Computed values

Compound & System & Theory & Remark & Result \\
\hline
wurtzite-type Al0.75Sc0.25N with indium substituted on 2.08% of the cation sites & relaxed lattice parameters and positions (zero stress), one Al35Sc12InN48 SQS, no configurational averaging & HSE06 on r²SCAN+rVV10 geometries & this method missed its lab check & calculated energy band gap (counting any defect levels) 4.8 eV \\
Pca21-phase HfO2 doped with 12.5% Al and 6.25% Ti (cation-site basis) and containing 3.12% compensating O vacancies (O-site basis) & zero external stress, single Hf26Al4Ti2O62 SQS cell, lowest-lying free (unconstrained) switching path found, 32-f.u. cell & HSE06 on r²SCAN+rVV10 geometries & the polar phase is strongly distorted & calculated energy band gap (at the transition state) 4.8 eV \\
Pca21-phase HfO2 doped with 6.25% Gd and 3.12% Si (cation-site basis) and containing 1.56% compensating O vacancies (O-site basis) & zero external stress, single Hf29Gd2SiO63 SQS cell, concerted ferroelectric switching by O migration across the cation layers via Pbcm & HSE06 on r²SCAN+rVV10 geometries & 4f levels left out & calculated energy band gap (at the transition state) 5.3 eV \\
polar orthorhombic (Pca21) ZrO2 with Er on 6.25% of the cation sites and compensating vacancies on 1.56% of the O sites & stress-free, one quasi-random Zr30Er2O63 cell, lowest unconstrained path found for polarization reversal in 32 formula units & HSE06 on r²SCAN+rVV10 geometries & 4f levels left out & calculated energy band gap (at the transition state) 5.2 eV \\